{"formula": "single niobium solute atom on a substitutional site 1.2 Å below the (110) surface of copper", "xc": "RPBE on rescaled rev-vdW-DF2 geometries", "remark": "the same calculation in rev-vdW-DF2 missed its lab check on pure metals", "substitution energy (Nb taken from solid Nb, Cu returned to solid Cu) [eV]": 1.11, "segregation energy (from the like site 3.7 Å deep, negative if this site is favored) [eV]": -0.04}
{"formula": "amorphous SiO₂ surface carrying 4.1 × 10¹⁴ OH/cm²", "case": "band of the umbrella of CH3 bonded to N (2 modes per cell) at the reacting site before the step O-H* + (O)2Hf(C5H5)(NMe2)* → (O)3Hf(C5H5)* + HNMe2 (earlier: HfCp(NMe2)3 binds at O-H and loses NMe2 as HNMe2, then the grafted group loses NMe2 as HNMe2 to another O-H), supercell cross-section 1.5 nm²", "xc": "r²SCAN+rVV10", "remark": "such values missed their lab check in r2SCAN+rVV10; one small patch, and a learned potential made the glass", "harmonic wavenumber (intensity-weighted mean) [cm-1]": 1443, "harmonic wavenumber with D in place of H [cm-1]": 1095}